Calculated properties

α-cristobalite SiO2(101) with 4.9 single silanols per nm², surface O atom (bonded to H and Si, and to Ta of the adsorbate; donating an H bond to O; level with the adsorbate-free surface's top heavy atom) beside the adsorbed product of the step Ta-O-H* + Hf(NMe2)4 → Ta-O-Hf(NMe2)3* + HNMe2 (earlier: TaCl5 binds at O-H and loses Cl as HCl, then H2O replaces the grafted group's Cl with OH, releasing HCl (four times)), coverage 0.61 per nm² | PBEsol ΔSCF on r2SCAN+rVV10 geometries (remark: its lab check passed, but had no case like this; the product may have lower forms) | O 1s BE (vs. E_vac of the adsorbate-free surface, one-point calibration to experiment) 538.36 eV | O 1s chemical shift referenced to the substrate's own O 1s line 0.42 eV